Calculated properties

compound  system  theory  remark  result
wurtzite-type ZnO with magnesium substituted on 66.7% of the cation sites  (0001) film at +2% biaxial strain, one quasi-random Mg32Zn16O48 cell, single domain  GGA-PBEsol  not checked against measurements  stiffness matrix element C11 187 GPa; stiffness matrix element C12 102 GPa; stiffness matrix element C13 100 GPa; stiffness matrix element C33 96 GPa; stiffness matrix element C44 56 GPa
polar orthorhombic (Pca21) ZrO2 with Sc on 6.25% of the cation sites and compensating vacancies on 1.56% of the O sites  (001) film at -2% biaxial strain, one quasi-random Zr30Sc2O63 cell, single domain, axis 1 the long one and 3 along the polarization as counted from fluorite  r2SCAN+rVV10  not checked against measurements  stiffness matrix element C11 426 GPa; stiffness matrix element C22 388 GPa; stiffness matrix element C33 410 GPa; stiffness matrix element C23 148 GPa; stiffness matrix element C13 136 GPa; stiffness matrix element C12 196 GPa
wurtzite-type AlN with gadolinium substituted on 4.17% of the cation sites  stress-free, one quasi-random Al46Gd2N48 cell, single domain  r2SCAN+rVV10  not checked against measurements  stiffness matrix element C11 380 GPa; stiffness matrix element C12 139 GPa; stiffness matrix element C13 111 GPa; stiffness matrix element C33 358 GPa; stiffness matrix element C44 113 GPa
wurtzite Zn0.67Mg0.33O with 2.08% uncompensated vacancies on the oxygen sublattice  stress-free, one quasi-random Zn32Mg16O47 cell, single domain  HSE06 hybrid DFT  not checked against measurements  stiffness matrix element C11 201 GPa; stiffness matrix element C12 107 GPa; stiffness matrix element C13 94 GPa; stiffness matrix element C33 190 GPa; stiffness matrix element C44 47 GPa